## m-HfO₂, nearest-neighbor Zr_Hf–Fᵢ pair
r²SCAN results
remark: the host may rearrange around Zr_Hf–F_i(0); Zr_Hf–F_i can rearrange into a lower defect; the host may rearrange around F_i(0); F_i can rearrange into a lower defect
binding energy (positive if they attract) (Zr_Hf(0) + F_i(0) → Zr_Hf–F_i(0)): 0.07 eV